[PBE+U] BaPb3Ti4O12 [I4mm] (remark: doubtful: it includes the strain energy of another functional's geometry): alloy formation enthalpy from the P4mm parent compounds PbTiO3 and BaTiO3 = 2.414 meV per atom